Simulation summary

compound & space group & case & method & remark & result \\
\hline
an extra Ag atom in amorphous AlN & - & Fermi level at mid-gap & r²SCAN & not checked against measurements; a learned potential made the glass & energetically favoured charge state 1 e \\
Zn interstitial in a-Zn$_2$SiO$_4$ & - & E$_F$ = (E$_{VBM}$ + E$_{CBM}$)/2 & r2SCAN+rVV10 on r2SCAN geometries & not checked against measurements; a learned potential made the glass & energetically favoured charge state 2 e \\
GaP & No. 216 & interstitial copper at the 30° Shockley partial with an gallium core, Burgers vector 1/6⟨112⟩, line along ⟨110⟩, glide plane (111), core structure: glide set, with its core atoms paired along the line, one defect per 15.4 Å of line & HSE06 on r2SCAN geometries & not checked against measurements & ground-state charge of the core-segregated defect with E$_F$ at the middle of the band gap 1 e; most stable charge state in the bulk with the Fermi level at mid-gap 1 e; bulk defect level (+1/-1) above E$_v$ 2.07 eV \\
Si & No. 227 & Bi substituting for Si at the vacancy-type Frank partial dislocation, Burgers vector 1/3⟨111⟩, line along ⟨110⟩, fault plane (111), core structure: 5/7 ring, with every atom fourfold, one defect per 15.4 Å of line & HSE06 on r2SCAN geometries & not checked against measurements & ground-state charge of the core-segregated defect with E$_F$ at the middle of the band gap 1 e; most stable charge state in the bulk with the Fermi level at mid-gap 1 e; core-site defect level (+1/0) above bulk E$_v$ 0.81 eV \\
In interstitial in a-La$_2$Si$_2$O$_7$ & - & E$_F$ = (E$_{VBM}$ + E$_{CBM}$)/2 & r2SCAN+rVV10 on r2SCAN geometries & not checked against measurements; a learned potential made the glass & energetically favoured charge state 1 e \\
SiC & P63mc & Cl on C's site at the C core of the basal 30° Shockley partial, 4H polytype, Burgers vector 1/3⟨1-100⟩, line along ⟨11-20⟩, glide plane (0001), core structure: glide set, with its core atoms paired along the line, one defect per 12.3 Å of line & HSE06 on r2SCAN geometries & not checked against measurements & ground-state charge of the core-segregated defect with E$_F$ at the middle of the band gap 1 e; most stable charge state in the bulk with the Fermi level at mid-gap 3 e; core-site defect level (+2/+1) above bulk E$_v$ 0.96 eV; bulk defect level (+3/+2) above E$_v$ 1.85 eV; bulk defect level (+2/+1) above E$_v$ 2.23 eV; bulk defect level (+1/0) above E$_v$ 2.52 eV \\